With rev-vdW-DF2, we obtain for O2 on Ru(0001) in the presence of preadsorbed EtCp (1.3 ligands/nm²) (lateral cell area: 1.59 nm²) (remark: an adsorbed state may be short-lived; only a state on top of the layer, and a chemisorbed one may have been missed) an intra-adsorbate O–O bond length of 1.24 Å.